DFT results

Ni-Co compound NiCo (space group No. 51), at 9 GPa by r2SCAN meta-GGA => net moment 1.31 μB/atom; vs observed: Co0.5Ni0.5 (alloy, fcc, Fm-3m) at ambient pressure: saturation moment per atom = 1.173 μB (298 K)
Rb2YBiS4 (rubidium yttrium bismuth sulfide) (space group No. 10) by HSE06 hybrid DFT => theoretical smallest direct gap 2.973 eV
Co3Pt4Cu5 (space group P3m1), +0.75% uniaxial strain along [11-20] by DFT (PBEsol) => volume 12.7 Å³/atom
Mo-Ni compound Mo2Ni (space group No. 140) by HSE06 hybrid DFT => density of states within about 0.2 eV of the Fermi level 0.680 states/eV per atom
CsOsF6 (caesium hexafluoroosmate(V)) (space group No. 166), -0.5% uniaxial strain along [1-100] by HSE06 hybrid DFT => lattice constant a 8.096 Å, lattice constant c 8.223 Å, density 4.649 g/cm³, mean distance to the nearest neighbour 2.049 Å, shortest distance from Os to its first shell of neighbours 1.892 Å, longest distance from Os to its first shell of neighbours 1.893 Å
CaP4 (space group P21/c) by GLLB-SC => hole mass (harmonic mean over directions) 0.690 m_e
HfO5SeZr (space group No. 6) by r2SCAN+D3(BJ) => mean electron mass 0.55 m_e
PbCuF4 (space group C2/m) by optPBE-vdW => volume 15.9 Å³/atom
Sr2Y2O5 (space group P4/mmm) by SevenNet-l3i5+D3(BJ) (machine-learned potential) => volume 17.0 Å³/atom
Au8Zn2Ga (space group C2/m) by MACE-MPA-0 (machine-learned potential) => energy of formation -0.13 eV/atom
HgMg2STe4Zn2 (space group No. 1) by r2SCAN meta-GGA => energy of formation -0.75 eV/atom
Pb2Sn2HgTe5 (space group P1) by PET-OMAD-S (machine-learned potential) => lowest optical phonon at the zone centre (negative if imaginary) 11.26 cm⁻¹
monoclinic Cu2S3Si (space group No. 9), -1.5% biaxial strain in the (001) plane by HSE06 hybrid DFT => mean electron mass 0.30 m_e
BrC7F4N (space group No. 33), at 4 GPa by r2SCAN+D3(BJ) => mean electron mass 2.76 m_e
AsC2Nb4Zn (space group No. 187), +1.5% biaxial strain in the (0001) plane by MACE-MPA-0 (machine-learned potential) => volume 14.9 Å³/atom
C2Hf3MoN2 (space group No. 166) by PET-OMat-S (machine-learned potential) => elastic constant C44 174.8 GPa, Poisson's ratio (Hill average) 0.254, longitudinal speed of sound in a polycrystal 6.123 km/s, transverse speed of sound in a polycrystal 3.518 km/s, elastic Debye temperature 514.5 K
As2ClHoO4 (space group No. 123) by DFT (PBEsol) => net moment 0.50 μB/atom
UFe2P2 (uranium iron phosphide) (space group No. 129) by MS1 => theoretical band gap 0.00 eV
C5H7N11O6 (space group No. 2), at 2 GPa by optB88-vdW (remark: doubtful) => mean electron mass 5.65 m_e
Ba2PdNiSb2 (barium palladium nickel antimonide) (space group No. 187), +2.4% biaxial strain in the (0001) plane by HSE06 hybrid DFT (remark: doubtful: the cells may be in different spin or electronic states, so their differences needn't come from the stated change) => density of states within about 0.2 eV of the Fermi level 0.379 states/eV per atom, spin polarisation near the Fermi level -40.55 %, largest spin moment on one atom 0.680 μB, energy relative to the unstrained cell 8.583 meV/atom, mean in-plane stress, positive in tension 2.229 GPa
Rb (elemental rubidium) (space group No. 141) by DFT (PBEsol) => density 1.571 g/cm³, mean distance to the nearest neighbour 4.641 Å, lattice constant a 4.641 Å, lattice constant c 16.78 Å, shortest distance from Rb to another atom 4.641 Å; vs observed: Rb (cubic, Im-3m): density = 1.53 g/cm³
Sr-Ga-Bi compound Sr2Ga2Bi (space group No. 65), +2% biaxial strain in the (001) plane by DFT (PBEsol) => volume 28.7 Å³/atom
MnFe2Pt2Pd5 (space group P4/mmm) by MACE-MPA-0 (machine-learned potential) (remark: without LO-TO splitting) => top optical phonon 236 cm-1
HgPbSeTe (space group No. 99) by PET-OMat-S (machine-learned potential) (remark: without LO-TO splitting) => top optical phonon 143 cm-1